First-principles data

one-shot HSE06 on r²SCAN+rVV10 orbitals and geometries run on isolated slab with 8 metal-atom layers built from bulk ferroelectric Pca21 HfO2 in the (011) orientation, bulk P along [001], NH3 surface density of 1 per 37 Å² on each of the two faces (remark: not checked against measurements; includes the effect of the field from its faces' net charge; it may have no barrier to the lower form; rough, as the bare film leaves this phase; only metastable) finished: binding energy per adsorbed NH3 relative to the pristine film (negative for favorable binding) = -0.305 eV
r²SCAN+rVV10 run on isolated slab with 6 metal-atom layers built from bulk ferroelectric Pca21 Hf0.5Zr0.5O2 in the (001) orientation, HF coverage of 2 per 26 Å² on each side, polar axis along [001], Hf and Zr on alternating planes, faces identified by the as-cut polarization (remark: not checked against measurements; the film left that phase as it relaxed, and what it became depends on the search; rough, as the bare film leaves this phase) finished: binding energy per adsorbed HF relative to the pristine film (negative for favorable binding) = -2.414 eV
r²SCAN+rVV10 run on T-phase (P42/nmc) ZrO2 (110) film with 4 layers of metal ions and vacuum on both sides, 2 oxygen per 26 Å² of each face exchanged for 2 fluorine apiece, indices for lattice parameters 3.6, 3.6 and 5.2 Å (remark: not checked against measurements; the film left that phase as it relaxed, and what it became depends on the search; the bare film was held to its symmetry) finished: substitution energy per O replaced with 2 F, relative to the clean slab, with HF as reactant and H2O as by-product (negative if exothermic) = -3.147 eV